Calculated properties

formula  case  theory  remark  molecular adsorption energy (negative if bound) [eV]
methyl-functionalized amorphous SiO2 (model of SiOCH) with 2.8 Si-CH3/nm² and 1.4 OH/nm²  tetrakis(dimethylamido)hafnium adsorbed on a full inhibitor layer of (dimethylamino)trimethylsilane (bound by SiMe3(NMe2) + H* → SiC3H9* + C2H7N; 0.7 per nm²), 1.45 nm² supercell  r2SCAN+rVV10  not checked against measurements; one patch of a glass that a learned potential made; the slab may have a lower form  -0.86
bare (110) face of molybdenum  2,2,6,6-tetramethyl-3,5-heptanedione (enol) adsorbed, 1.54 nm² supercell  optB88-vdW//r2SCAN+rVV10  not checked against measurements  -2.73
bare (0001) face of ruthenium  (1-ethyl-1,4-cyclohexadiene)(ethylbenzene)ruthenium adsorbed on a full inhibitor layer of butanethiol (bound by BuSH → C4H9S* + ½ H2; 5.7 per nm²), less one molecule per cell,, 1.57 nm² supercell  rev-vdW-DF2//r2SCAN+rVV10  not checked against measurements  -0.71
bare (110) face of tungsten  N,N-dimethylaniline adsorbed, 1.13 nm² supercell  optB88-vdW//r2SCAN+rVV10  not checked against measurements  -2.99
a-Si3N4 with 4.3 F/nm² and 4.3 NH/nm²  RuO4 adsorbed, 1.16 nm² supercell  r2SCAN+rVV10  not checked against measurements; one patch of a glass that a learned potential made; the slab has a lower form  -0.58
clean TiN(100)  WF6 adsorbed on a full inhibitor layer of acetic acid (bound by AcOH → C2H3O2* + ½ H2; 5.6 per nm²), less one molecule per cell,, 1.78 nm² supercell  optB88-vdW//r2SCAN+rVV10  not checked against measurements  -2.28
OH-terminated amorphous HfO2 (6.7 OH nm⁻²)  (cyclopentadienyl)tris(dimethylamido)hafnium adsorbed on a full inhibitor layer of ethanethiol (bound by EtSH + OH* → C2H5S* + H2O; 3.3 per nm²), 1.19 nm² supercell  HSE06-D3(BJ)//r2SCAN+rVV10  not checked against measurements; one patch of a glass that a learned potential made  -1.01
OH-terminated amorphous Al2O3 (7.2 OH nm⁻²)  Mo(CO)6 adsorbed on a full inhibitor layer of butyl(dimethylamino)dimethylsilane (bound by SiMe2(nBu)(NMe2) + H* → SiC6H15* + C2H7N; 2.7 per nm²), less one molecule per cell,, 1.11 nm² supercell  HSE06-D3(BJ)//r2SCAN+rVV10  not checked against measurements; one patch of a glass that a learned potential made; the reference layer relaxed to a lower form; the slab has a lower form  -0.54